At the PBEsol on HSE06 geometries level, a Te atom occupying an O lattice site in monoclinic hafnium dioxide in P21/c (charge -1, spin 1/2, on the O site with 3 Hf at a mean 2.08 Å, about C1 symmetry, nucleus: O with 3 Hf at 2.05 to 2.24 Å, 2.24 Å from the atom with the most spin) shows a ¹⁷O A_iso of -1.46 MHz, a ¹⁷O dipolar hyperfine coupling T (A∥ = a_iso + 2T) of -1.63 MHz, a quadrupolar coupling constant χ of oxygen-17 of 1.58 MHz and a net unpaired spin inside the atomic Voronoi polyhedron of 0.042 electrons.